First-principles data

r2SCAN+rVV10 predicts that an initially bare α-MoO<sub>3</sub>(010) slab carrying 0.8 adsorbed HCl per nm² (surface unit cell of 1.29 nm²) (remark: the slab may be too thin) has a number of broken back bonds in the cell of 0. r2SCAN+rVV10 predicts that the Ge(111) surface with each top-layer Ge bonded to one Cl, after 1.6 O/nm² are adsorbed (surface unit cell of 1.25 nm²) (remark: a rebuilt layer, which a real surface needn't reach) has a number of broken back bonds in the cell of 2. r2SCAN+rVV10 gives Cl-adsorbed Ru(10-10) (θ = 2.2 Cl/nm², initially adsorbate-free surface) (surface unit cell of 0.92 nm²) (remark: its electronic state is in doubt; r2SCAN+rVV10's magnetism here may be an artefact) a number of broken back bonds in the cell of 0. r2SCAN+rVV10 gives hexagonal La<sub>2</sub>O<sub>3</sub>(0001) dosed from the pristine state to 7.5 adsorbed HCl per nm² (surface unit cell of 1.20 nm²) (remark: a rebuilt layer, which a real surface needn't reach) a number of broken back bonds in the cell of 28. r2SCAN+rVV10 predicts that initially bare bixbyite Y2O3(111), after replacing 4.6 O per nm² by S (1.94 nm² cell) (remark: a rebuilt layer, which a real surface needn't reach) has a number of broken back bonds in the cell of 3. r2SCAN+rVV10 gives bare TiO<sub>2</sub>-terminated tetragonal SrTiO<sub>3</sub>(001) after adsorption of 9.9 HF per nm² (surface unit cell of 1.21 nm²) (remark: a rebuilt layer, which a real surface needn't reach) a number of broken back bonds in the cell of 19. r2SCAN+rVV10 predicts that initially clean diamond(100)-(2×1) with symmetric dimers after adsorption of 2.0 Cl atoms per nm² (surface unit cell of 1.01 nm²) (remark: r2SCAN+rVV10's magnetism here may be an artefact) has a number of broken back bonds in the cell of 0.